DFT-PBEsol gives NiPt3 (space group P4/mmm) a resistivity ρ at 300 K of 7.7 uOhm cm.

DFT-r2SCAN gives orthorhombic rubidium tetrafluoroberyllate (space group Pnma) an εs of 6.2.

DFT-HSE06 predicts that tetragonal Na₄OI₂ (space group I4/mmm) has an optical dielectric constant of 3.16, a n of 1.78, a birefringence Δn of 0.001, an optical reflectivity at photon energies below Eg of 0.078 and an electronic polarisability of 17.2 Å³ per formula unit.

r2SCAN+SOC gives chalcopyrite ZnSnP2 (space group I-42d) a S (undoped, 900 K) of -257 uV/K.

HSE06+SOC predicts that positive charge carriers (holes) in orthorhombic SrZnHf₂N₄ (space group Cmcm) has a maximum PF/τ at 300 K of 15 ×10¹⁰ W/(m K² s), a maximum PF/τ at 600 K of 32 ×10¹⁰ W/(m K² s) and a maximum PF/τ at 900 K of 46 ×10¹⁰ W/(m K² s).

DFT-r2SCAN gives rhombohedral Cr₄SnSe₈ (space group R-3m) (300 K) a v_median of heat carriers along the axis of largest κ of 1.5 km s⁻¹ and a median heat-carrier lifetime in the most thermally conductive direction of 10 ps.

r2SCAN+rVV10 and r2SCAN predicts that orthorhombic SrHgGeSe₄ (space group Ama2) (remark: signs depend on the cell's orientation) has a piezoelectric stress coefficient e15 of -0.10 C/m2, a piezoelectric stress coefficient e24 of -0.11 C/m2, a piezoelectric stress coefficient e31 of -0.14 C/m2, a piezoelectric stress coefficient e32 of -0.19 C/m2 and a piezoelectric stress coefficient e33 of -0.11 C/m2.

DFT-r2SCAN predicts that monoclinic Ag₅OF₅ (space group C2/m) (remark: has imaginary modes) has a most negative phonon frequency of -83 cm^-1.

r2SCAN+rVV10 gives monoclinic Ba₂CaIn₂As₄ (space group C2/m) (600 K) a percentage ratio of third-order to harmonic forces under classical thermal sampling of 29, a four-phonon percentage of the total scattering rate of heat-carrying phonons of 12 and a percentage of κ_lat carried by phonon coherences of 18.

r2SCAN+U and HSE06 gives hexagonal Mg₂Co₃O₈ (space group P6₃mc) an elastic constant C11 of 320 GPa, an elastic constant C12 of 130 GPa, an elastic constant C13 of 105 GPa, an elastic constant C33 of 209 GPa and an elastic constant C44 of 53.4 GPa.

r2SCAN+rVV10 predicts that monoclinic GeAsSe (space group C2/m) (300 K) has a v_median of heat carriers along the axis of largest κ of 2.0 km s⁻¹ and a median heat-carrier lifetime in the most thermally conductive direction of 12 ps.

r2SCAN+SOC gives positive charge carriers (holes) in hexagonal K₅AuAs₂ (space group P6₃/mmc) (remark: The undoped crystal's own electrons and holes change the coefficient by 10 μV/K or more up to 10¹⁸ per cm³ at 600 K and up to 10¹⁹ at 900 K, and the second set's often at heavier doping and lower temperature too. Those values, of which some even have their sign reversed, hang on the gap, and on giving electrons and holes the same relaxation time. r2SCAN usually makes a gap too narrow. HSE06 gives these bands a gap of 1.00 eV) a thermopower at 900 K for a doping level of 1e+18 cm⁻³ of -364 uV/K, a thermopower at 900 K for a doping level of 1e+19 cm⁻³ of 124 uV/K, a thermopower at 900 K for a doping level of 1e+20 cm⁻³ of 391 uV/K and a thermopower at 900 K for a doping level of 1e+21 cm⁻³ of 196 uV/K.

r2SCAN+rVV10 predicts that monoclinic BiCrSe₃ (space group P2₁/m) (600 K) has an ω at 50% κph accumulation of 29 cm^-1 and an ω at 90% κph accumulation of 84 cm^-1.

DFT-r2SCAN gives the Al 2p core level of ScAlO3 perovskite (space group Pnma) (reference: aluminium, in space group 225) a binding energy with respect to the top of the valence band of 71.63 eV, a binding energy shift ΔEB of -1.07 eV, an initial-state BE shift of -3.23 eV and a final-state contribution to the core-level shift of 2.17 eV.

DFT-r2SCAN gives tetragonal spinel lithium zinc niobate a vib. free energy (50 K) of 67 meV atom⁻¹, a vib. free energy (100 K) of 66 meV atom⁻¹, a vib. free energy (200 K) of 58 meV atom⁻¹, a vib. free energy (298 K) of 42 meV atom⁻¹, a vib. free energy (600 K) of -42 meV atom⁻¹ and a vib. free energy (1000 K) of -209 meV atom⁻¹.

DFT-r2SCAN predicts that rhombohedral AlIrF₆ (space group R-3) has an rms vibrational amplitude of aluminum in the c direction at 298 K of 0.069 Å, a r.m.s. amplitude of thermal vibration of Al transverse to the c-axis at T = 298 K of 0.072 Å, an rms vibrational amplitude of iridium in the c direction at 298 K of 0.063 Å, a r.m.s. amplitude of thermal vibration of Ir transverse to the c-axis at T = 298 K of 0.065 Å, an rms vibrational amplitude of fluorine in the c direction at 298 K of 0.098 Å and a r.m.s. amplitude of thermal vibration of F transverse to the c-axis at T = 298 K of 0.092 Å.

r2SCAN+SOC predicts that electron transport in monoclinic tristrontium tungstate (space group P2₁/c) has a thermopower at 900 K for a doping level of 1e+18 cm⁻³ of -739 uV/K, a thermopower at 900 K for a doping level of 1e+19 cm⁻³ of -541 uV/K, a thermopower at 900 K for a doping level of 1e+20 cm⁻³ of -345 uV/K and a thermopower at 900 K for a doping level of 1e+21 cm⁻³ of -164 uV/K.

DFT-r2SCAN gives trigonal BiNiIO₆ (space group P-31c) (300 K) a lattice thermal conductivity of 4.8 W m⁻¹ K⁻¹, an isotope-pure lattice thermal conductivity (LTC) of 4.8 W m⁻¹ K⁻¹, a lattice thermal conductivity κL for 100 nm grains of 3.5 W m⁻¹ K⁻¹, a phononic thermal diffusivity of 1.9 mm²/s, a CV of 2.48 MJ/(m³ K) and a heat-capacity-weighted phonon–phonon linewidth in per cent of frequency of 1.5.

DFT-r2SCAN predicts that tetragonal K₂OsO₂Cl₄ (space group I4/mmm) (remark: has imaginary modes; without LO-TO splitting) has a highest-frequency Γ mode without LO–TO splitting of 954 cm^-1.

r2SCAN+U and HSE06 gives cubic MnSc₂O₄ (space group Fd-3m) a frequency of the most intense IR-active phonon of 323 cm^-1, an integrated intensity of the strongest infrared absorption band of 4961 km/mol, a total infrared intensity of 6403 km/mol and a largest ωLO among the polar modes of 684 cm^-1.

DFT-r2SCAN gives rhombohedral Sr₆CdSn(BO₃)₆ (space group R-3) (300 K) a median free path of the heat carriers of 24 nm, a median heat-carrier speed of 2.9 km s⁻¹ and a median τ of heat-carrying phonons of 6.3 ps.

DFT-r2SCAN predicts that monoclinic RbSbO₂ (space group C2/c) has a vib. free energy (50 K) of 46 meV atom⁻¹, a vib. free energy (100 K) of 41 meV atom⁻¹, a vib. free energy (200 K) of 22 meV atom⁻¹, a vib. free energy (298 K) of -6 meV atom⁻¹, a vib. free energy (600 K) of -131 meV atom⁻¹ and a vib. free energy (1000 K) of -355 meV atom⁻¹.

HSE06+SOC gives electron transport in monoclinic C₂H₁₀Ce₂F₁₀N₂ (space group C2/c) (remark: The electrons are so heavy that they may hop rather than move in bands, which the calculation assumes) a maximum PF/τ at 300 K of 1.1 ×10¹⁰ W/(m K² s), a maximum PF/τ at 600 K of 0.80 ×10¹⁰ W/(m K² s) and a maximum PF/τ at 900 K of 0.63 ×10¹⁰ W/(m K² s).

DFT-HSE06 predicts that Bi2TeSe2 (space group R3m) has an optical dielectric constant of 17.3, a n of 4.15, a birefringence Δn of 0.932, an optical reflectivity at photon energies below Eg of 0.374 and an electronic polarisability of 31.2 Å³ per formula unit.